Computed values

Calculations on Mn5NiRhPd [Immm, No. 71] with r²SCAN yield a net magnetic moment μ of 1.72 μB per atom.
With r²SCAN, we obtain for V2Mo [Fmmm, No. 69] a net magnetic moment μ of 0.00 μB per atom.
Calculations on ThNbO4F [Pnma, No. 62] with r²SCAN yield a net magnetic moment μ of 0.00 μB per atom.
Calculations on AgHgSCl [Pbam] with r2SCAN+D3 yield a net magnetic moment μ of 0.00 μB per atom.
Calculations on CaRu2Os2B4 [P-4m2, No. 115] with GGA-PBE yield a net magnetic moment μ of 0.00 μB per atom.
Calculations on MoO2Cl2 [Fmm2, No. 42] with vdW-DF3-opt2 yield a net magnetic moment μ of 0.00 μB per atom.
Calculations on Pb4NdTe5 [R-3m, No. 166] with r2SCAN+rVV10 (remark: 4f moments left out) yield a net magnetic moment μ of 0.00 μB per atom.
Calculations on Ba3Au4Se4F2 [I-42m] with r2SCAN+rVV10 yield a net magnetic moment μ of 0.00 μB per atom.